{"compound": "Sc₅Co₄Pd", "space_group": "P4/mmm, tetragonal", "method": "HSE", "remark": "doubtful: it includes the strain energy of another functional's geometry", "formation energy [eV/atom]": -0.35}
{"compound": "Ba₂Ca₂Ag₄Te₃SF₄", "space_group": "I4mm, tetragonal", "method": "mBEEF", "remark": "doubtful: it includes the strain energy of another functional's geometry", "formation energy [eV/atom]": -2.10}
{"compound": "ordered Ge₀.₅Si₀.₅O₂", "space_group": "Cc, monoclinic", "method": "r²SCAN", "formation energy [eV/atom]": -2.39}
{"compound": "TiNb₂Ge₂", "space_group": "P4/mbm, tetragonal", "method": "GGA-PBEsol", "formation energy [eV/atom]": -0.62}
{"compound": "MoRuIrO₆", "space_group": "P3m1, trigonal", "method": "r²SCAN", "formation energy [eV/atom]": -1.14}
{"compound": "Ca₂BiSbSe₄F₂", "space_group": "Imma, orthorhombic", "method": "r²SCAN+D3(BJ)", "formation energy [eV/atom]": -1.90}
{"compound": "Ag₄Au₅Cu₆", "space_group": "R3, rhombohedral", "method": "BLYP", "remark": "doubtful: it includes the strain energy of another functional's geometry", "formation energy [eV/atom]": 0.17}
{"compound": "nickel monosilicide", "space_group": "C2/m, monoclinic", "method": "OFR2", "remark": "doubtful: it includes the strain energy of another functional's geometry", "formation energy [eV/atom]": -0.41, "experiment": "NiSi (Pnma): formation enthalpy -20.5 kcal/mol, or -0.444 eV/atom (298 K, listed as formation energy)"}
{"compound": "Au₃VSe₄", "space_group": "P-43m, cubic", "method": "SCAN+rVV10", "formation energy [eV/atom]": -0.26}
{"compound": "CdZn₂STeSe", "space_group": "Cm, monoclinic", "method": "HSE", "formation energy [eV/atom]": -0.74}
{"compound": "Ba₂CdAsBi", "space_group": "Cmc2₁, orthorhombic", "method": "r²SCAN+D3(BJ)-ATM+SOC", "remark": "doubtful: it includes the strain energy of another functional's geometry", "formation energy [eV/atom]": -1.05}
{"compound": "CaIrAl₃Ga₃", "space_group": "P4mm, tetragonal", "method": "HSE", "remark": "doubtful: it includes the strain energy of another functional's geometry", "formation energy [eV/atom]": -0.50}
{"compound": "ScAuZnAl", "space_group": "F-43m, cubic", "method": "GGA-PBEsol", "formation energy [eV/atom]": -0.57}
{"compound": "V4SiSe8", "space_group": "F-43m", "method": "PET-OMat-S (machine-learned potential)", "formation energy [eV/atom]": -0.67}
{"compound": "Sn₂ZnO₃", "space_group": "Pmmn, orthorhombic", "method": "optB86b-vdW", "remark": "doubtful: it includes the strain energy of another functional's geometry", "formation energy [eV/atom]": -1.33}
{"compound": "Fe4Pd3Ni", "space_group": "C2/m", "method": "SevenNet-0 (machine-learned potential)", "formation energy [eV/atom]": -0.03}
{"compound": "HfTa₂SnSe₈", "space_group": "P2/m, monoclinic", "method": "MS1", "remark": "doubtful: it includes the strain energy of another functional's geometry", "formation energy [eV/atom]": -0.76}
{"compound": "bismuth selenochloride", "space_group": "Pnma, orthorhombic", "method": "DFT-LDA", "remark": "doubtful: it includes the strain energy of another functional's geometry", "formation energy [eV/atom]": -0.72}
{"compound": "ordered BaSe₀.₈Te₀.₂", "space_group": "Immm, orthorhombic", "method": "GGA-PBEsol", "formation energy [eV/atom]": -2.00}
{"compound": "Mg4Pt2AgPd5", "space_group": "C2/m", "method": "GGA-PBEsol", "formation energy [eV/atom]": -0.53}
{"compound": "Mg₂Ge₂Sb₃As", "space_group": "C2, monoclinic", "method": "HSE", "formation energy [eV/atom]": -0.18}
{"compound": "Nb4B2SnS", "space_group": "P-6m2", "method": "r²SCAN", "formation energy [eV/atom]": -0.77}
{"compound": "HfZrTi₂Te₆", "space_group": "Pm, monoclinic", "method": "r²SCAN", "formation energy [eV/atom]": -0.92}
{"compound": "ZrTiB", "space_group": "Cm, monoclinic", "method": "mBEEF", "formation energy [eV/atom]": -0.43}